Compound	Symmetry	Theory	Volume [A^3/atom]
Li4CoRuO6	C2	r²SCAN+U	8.5
Rh5CuZn6	Immm	DFT-r2SCAN	13.2
KPuCl5	C2/c	r²SCAN+rVV10	29.8
YRhH6	R-3m	DFT-r2SCAN	8.2
ordered Na0.5Li0.5Br	I-42d	r²SCAN+rVV10	28.7
CsWSbO6	Ima2	DFT-r2SCAN	15.3
Mg4PdPt2Au	R-3m	DFT-r2SCAN	16.0
LiAgMoCl6	P-31c	r²SCAN+U	22.8